Computed values

Within LC-ωPBE-D3(BJ)/SMD//B3LYP-D4, the aqueous oxidation of the Si(OH)-Si back bond at a corner site of an H-capped Si10 cluster modelling silicon (111), by ClO⁻ (one-step oxidation, [etchant] = 1 M, 3 extra explicit H2O) (remark: this method missed its lab check; only the oxidant's O transfer was searched, and its Cl transfer may be much faster) is found to have a Gibbs free energy barrier at 25 °C (largest rise from the reactants or any preceding minimum) of 47.5 kJ/mol and a log₁₀(k_TST/s⁻¹) per bond (25 °C, [etchant] = 1 M) of 4.5.

Within DFT (r2SCAN), a molybdenum dopant on an aluminum site in ordered AlSb0.125As0.875 (F-43m, cubic) (ordered alloy, 16e site, 3 As + 1 Sb neighbours at a mean 2.49 Å) is found to have a nearest-neighbour distance dNN of Mo (neighbour: As), charge +1 of 2.49 Å, a Mo displacement from the ideal lattice site, charge state +1 of 0.10 Å, a nearest-neighbour distance dNN of Mo (neighbour: As), charge 0 of 2.51 Å and a Mo displacement from the ideal lattice site, charge state 0 of 0.20 Å.